| formula | symmetry | case | method | remark | result |
|---|---|---|---|---|---|
| rhombohedral copper gallium oxide | R3m | - | SevenNet-l3i5 (machine-learned potential) | - | elastic stiffness constant C44 14.91 GPa |
| cristobalite-type boron arsenate | - | - | PET-OMat-S (machine-learned potential) | - | elastic stiffness constant C44 56.25 GPa; ν_VRH 0.176; v_L (polycrystal) 5.660 km s⁻¹; v_t (polycrystal) 3.550 km s⁻¹; elastic Debye temperature θ_D 508.0 K |
| cubic Ti₃Ag intermetallic | Pm3̄m | - | PBE | - | elastic stiffness constant C44 32.20 GPa; ν_VRH 0.386; v_L (polycrystal) 5.015 km s⁻¹; v_t (polycrystal) 2.159 km s⁻¹; elastic Debye temperature θ_D 281.7 K |
| tetragonal Zn₄SSeTe₂ | P4̄2m | - | PET-OMat-S+D3(BJ) (machine-learned potential) | - | elastic stiffness constant C44 32.50 GPa; ν_VRH 0.309; v_L (polycrystal) 4.083 km s⁻¹; v_t (polycrystal) 2.147 km s⁻¹; elastic Debye temperature θ_D 246.1 K |
| Ca2FeVO6 | P4/mmm | - | SevenNet-0 (machine-learned potential) | - | elastic stiffness constant C44 62.69 GPa; ν_VRH 0.288; v_L (polycrystal) 7.683 km s⁻¹; v_t (polycrystal) 4.192 km s⁻¹; elastic Debye temperature θ_D 617.3 K |
| tetragonal Sr₂AsH | P4/mmm | - | PET-MAD-S 1.6 (machine-learned potential) | - | elastic stiffness constant C44 18.86 GPa; ν_VRH 0.203; v_L (polycrystal) 4.370 km s⁻¹; v_t (polycrystal) 2.668 km s⁻¹; elastic Debye temperature θ_D 295.1 K |
| ScInO3 | R32 | - | SevenNet-l3i5 (machine-learned potential) | - | elastic stiffness constant C44 65.44 GPa |
| tetragonal molybdenum tungsten boride MoWB₂ | I4₁md | - | MACE-MPA-0 (machine-learned potential) | - | elastic stiffness constant C44 252.9 GPa |
| tetragonal strontium calcium zirconium oxide SrCaZr₂O₆ | P4/mmm | - | rigid-ion Morse (force field) | - | elastic stiffness constant C44 65.51 GPa; ν_VRH 0.272; v_L (polycrystal) 8.147 km s⁻¹; v_t (polycrystal) 4.558 km s⁻¹; elastic Debye temperature θ_D 623.8 K |
| trigonal aluminum gallium nitride AlGaN₂ | P3m1 | - | PET-OMAD-S (machine-learned potential) | - | elastic stiffness constant C44 91.69 GPa; ν_VRH 0.263; empirical-model Hv 16.04 GPa; v_L (polycrystal) 8.350 km s⁻¹; v_t (polycrystal) 4.736 km s⁻¹; elastic Debye temperature θ_D 706.5 K |
| rhombohedral Hg₅SeTe₄ | R3m | - | Stillinger-Weber (force field) | - | elastic stiffness constant C44 13.57 GPa; ν_VRH 0.346; v_L (polycrystal) 2.807 km s⁻¹; v_t (polycrystal) 1.361 km s⁻¹; elastic Debye temperature θ_D 142.7 K |
| rhombohedral In₅Sb₄As | R3m | - | SevenNet-l3i5 (machine-learned potential) | - | elastic stiffness constant C44 11.82 GPa |
| hexagonal cadmium selenide | P6₃/mmc | lattice parameters set to CdS values | PBEsol | - | elastic stiffness constant C44 27.05 GPa |
| tetragonal lanthanum iron aluminum oxide La₃FeAl₂O₉ | P4/mmm | - | PET-OMat-S (machine-learned potential) | - | elastic stiffness constant C44 124.5 GPa; ν_VRH 0.206; v_L (polycrystal) 6.845 km s⁻¹; v_t (polycrystal) 4.163 km s⁻¹; elastic Debye temperature θ_D 611.6 K |
| InAlAsSb | P3m1 | - | PBE | doubtful | elastic stiffness constant C44 20.63 GPa; ν_VRH 0.276; empirical-model Hv 3.837 GPa; v_L (polycrystal) 4.188 km s⁻¹; v_t (polycrystal) 2.329 km s⁻¹; elastic Debye temperature θ_D 248.5 K |
| tetragonal Y₂PdInPb₄ intermetallic | P4/mmm | - | PET-OMAD-S (machine-learned potential) | - | elastic stiffness constant C44 23.72 GPa |